DFT results

optB88-vdW//r2SCAN+rVV10 predicts that the reaction N-H* + MoO2Cl2 → N-MoO2Cl* + HCl on AlN(0001), with NH2 on three in four of the top Al atoms and NH3 on the rest (1.00 nm² cell) (remark: not checked against measurements; other bonds change too; the polar slab has an unscreened field) has a reaction energy (from the separated reactants to the separated products) of -0.26 eV.
rev-vdW-DF2 predicts that the reaction Ir(cod)* → Ir* + cod* on Ir(211) (cod: 1,5-cyclooctadiene) (remark: this method puts whole depositions too far uphill) has a reaction energy (each species adsorbed separately) of 0.15 eV.